Computed values

α-cristobalite SiO2(101) with 2.4 OSiMe3 and 2.4 OH per nm², C atom (in a molecule with no bond to the surface; bonded to H and 2 N) of intact adsorbed imidazole, coverage 0.61 per nm² by PBEsol ΔSCF on r2SCAN+rVV10 geometries (remark: not checked against measurements; one of several forms of this termination) => core-level C 1s binding-energy shift (relative to C bonded to H and 2 N in gaseous imidazole) -0.83 eV
fluorinated monoclinic HfO2(001), with 7.6 bridging F per nm², C atom (bonded to 2 H, C and Zn) of intact adsorbed ZnEt2, coverage 0.95 per nm² by PBEsol ΔSCF on r2SCAN+rVV10 geometries (remark: not checked against measurements; one of several forms of this termination; the surface is metastable, as it has a lower form) => C 1s XPS binding-energy shift relative to C bonded to 2 H, C and Zn in gas-phase DEZn -0.42 eV
hydroxylated α-Al2O3(0001) surface with 15.3 bridging OH groups per nm², C atom (in C4FeO4; bonded to O and Fe; C-O 1.15 Å, C-Fe 1.75 Å; one of 2 alike) of the adsorbed product of the step Fe(CO)5 → Fe(CO)4* + CO, 0.73 nm⁻² coverage by PBEsol ΔSCF on r2SCAN+rVV10 geometries (remark: not checked against measurements; the product may have lower forms; less sure, as electrons probably drifted into a level that the hole pulls down) => core-level C 1s binding-energy shift (relative to C bonded to O and Fe in gaseous Fe(CO)5, a mean over 5 such atoms) -2.61 eV